{"formula": "W2SrBaO8", "sg": "I-4", "case": "biaxial ε_∥ = +1.5%, (001) plane", "xc": "WC", "calculated minimum vertical band gap [eV]": 4.462}
{"formula": "Hf3ZrN2", "sg": "Amm2", "xc": "PBE", "lattice constant a [Å]": 3.271, "cell parameter along the b axis [Å]": 7.565, "c [Å]": 7.620, "density [g cm⁻³]": 11.53, "average distance from each atom to its closest neighbor [Å]": 2.242, "shortest center-to-vertex distance in the Hf coordination polyhedron [Å]": 2.236}
{"formula": "Zr2SSe2Te", "sg": "P3m1", "xc": "r2SCAN+rVV10", "calculated bandgap energy [eV]": 0.00}
{"formula": "IrCu2Al", "sg": "P4/mmm", "xc": "PBE", "volume [A^3/atom]": 13.1}
{"formula": "Sn2Cu2Th", "sg": "P4/nmm", "case": "(001) plane strained biaxially by +2%, remaining dimensions unchanged", "xc": "r2SCAN+SOC", "remark": "doubtful", "N(E) within ~0.2 eV of E_F [states/eV per atom]": 0.301}
{"formula": "ordered Ge1.5Si1.5N4", "sg": "P-6", "case": "biaxial ε_∥ = -2%, (0001) plane", "xc": "PBE+D3", "calculated bandgap energy [eV]": 3.26}
{"formula": "WReS4", "sg": "P-6m2", "xc": "LDA", "remark": "doubtful: it includes the strain energy of another functional's geometry", "ΔH_f [eV/atom]": -0.72}
{"formula": "AlNi2W", "sg": "Fm-3m", "case": "pressurized to 12 GPa", "xc": "PET-OMAD-S (machine-learned potential)", "lowest zone-centre optic mode frequency (negative when imaginary) [1/cm]": 163.2}
{"formula": "CuSnO2", "case": "sheet, +0.75% biaxial strain in its plane", "xc": "PBE", "strain energy E_s [meV atom⁻¹]": 1.011}
{"formula": "LuRhCo", "sg": "Imma", "case": "+1.5% biaxial strain in the (001) plane", "xc": "PET-OMat-S (machine-learned potential)", "volume [A^3/atom]": 16.1}
{"formula": "BiSb5Te9", "case": "sheet, +1% uniaxial strain along a shortest lattice vector", "xc": "HSE06@PBE", "calculated minimum vertical band gap [eV]": 1.254}
{"formula": "TaV2C2Si", "sg": "P3m1", "xc": "rev-vdW-DF2", "N(E) within ~0.4 eV of E_F [states/eV per atom]": 0.637}
{"formula": "Co6NbW", "sg": "P4/mmm", "case": "biaxial ε_∥ = +1.2%, (001) plane", "xc": "r2SCAN", "N(E) within ~0.2 eV of E_F [states/eV per atom]": 0.886, "strain energy E_s [meV atom⁻¹]": 4.344, "mean biaxial stress (tension positive) [GPa]": 5.137}
{"formula": "CdPbSSe", "sg": "P3m1", "xc": "PET-MAD-S 1.6 (machine-learned potential)", "ΔH_f [eV/atom]": -0.61}
{"formula": "MoH6", "sg": "Im-3m", "xc": "HSE06", "calculated bandgap energy [eV]": 0.00}
{"formula": "PbSi", "sg": "P6_3mc", "xc": "r2SCAN", "calculated bandgap energy [eV]": 0.00}